r²SCAN gives Al self-diffusion along the Σ3 (112)[1-10] symmetric tilt grain boundary in fcc Al (remark: this method missed its lab check) a total activation energy for diffusion along [1-10] of 0.98 eV, a total activation energy for diffusion along [11-1] of 1.07 eV and a change in diffusion activation energy from bulk to boundary (direction of lowest activation energy) of -0.53 eV.

RPBE predicts that Fe migration along the Σ5 (210)[001] symmetric tilt grain boundary in fcc Cu (remark: the same calculation in r2SCAN missed its lab check; may depend on the cell's width) has a total activation energy for diffusion along [001] of 0.70 eV, a total activation energy for diffusion along [1-20] of 0.72 eV, a change in diffusion activation energy from bulk to boundary (direction of lowest activation energy) of -1.06 eV and a segregation-corrected activation energy difference, Qgb + E_seg − Q_bulk (easiest direction) of -1.08 eV.

RPBE gives diffusion of hydrogen along the Σ3 (112)[1-10] symmetrical tilt grain boundary in face-centered cubic rhodium (remark: the same calculation in r2SCAN missed its lab check) a total activation energy for diffusion along [1-10] of 0.06 eV, a total activation energy for diffusion along [11-1] of 0.57 eV, a change in diffusion activation energy from bulk to boundary (direction of lowest activation energy) of -0.31 eV and a segregation-corrected activation energy difference, Qgb + E_seg − Q_bulk (easiest direction) of -0.53 eV.

r²SCAN predicts that Cr diffusion along the Σ5 (310)[001] symmetric tilt grain boundary in fcc Au (remark: this method missed its lab check) has a total activation energy for diffusion along [1-30] of 0.93 eV.

RPBE gives Mo self-diffusion along the Σ13 (510)[001] symmetric tilt grain boundary in bcc Mo (remark: the same calculation in r2SCAN missed its lab check; may depend on the cell's width) a total activation energy for diffusion along [1-50] of 3.46 eV and a change in diffusion activation energy from bulk to boundary (direction of lowest activation energy) of -2.15 eV.

r²SCAN gives S migration along the Σ5 (310)[001] symmetric tilt grain boundary in fcc Ag (remark: this method missed its lab check) a total activation energy for diffusion along [001] of 0.41 eV.

RPBE gives H diffusion in bulk hcp Ru (remark: the same calculation in r2SCAN missed its lab check) an Ea (diffusion, incl. any defect formation) of 0.49 eV.